RPBE + defect scattering theory predicts that a ruthenium atom occupying an aluminum lattice site in CuAl intermetallic (C2/m) (Al 2d site, unit cell with β = 125°) (remark: not checked against measurements) has an orientationally averaged specific residual resistivity (dilute limit) of 22.3 μΩ cm per at.%.